First-principles data

We ran HSE06 ΔSCF on r2SCAN geometries on Nᵢ-S_O in monoclinic hafnium oxide (P2₁/c) (charge -3, on the O site with 3 Hf at 2.04 to 2.14 Å, atom: Hf with 5 O at 2.04 to 2.46 Å, 1 N at 2.06 Å and 1 S at 2.51 Å, 2.1 Å from the defect) (remark: such values missed their lab check, which had only other elements; the frozen core may make Hf's shifts 10 to 20% too large) and found that its Hf 4f XPS chemical shift relative to the defect-free host is -1.26 eV.